## borophosphosilicate glass with three B and two P to 14 Si (modelled as Si28B6P4O75), reaction P-O + HBr → P-Br + H-O of one molecule with one P-O bond, at one 1.56 Å bond picked for a low transition state, with the attacked P bonded to 4 O, and the leaving O to 1 B and 1 P at an angle of 110° to the bond, at the transition state
r2SCAN+rVV10 results
remark: the glass is a bond-switching model; other bonds change too; the highest of 3 saddles; a higher saddle may lie on the way
distance between the attacked P and the leaving O: 2.16 angstrom
r(P_attacked–Br_molecule): 2.19 angstrom
Br(molecule)–H(transferred) distance: 3.28 angstrom
internuclear distance r from the migrating H to the leaving-group O: 0.97 angstrom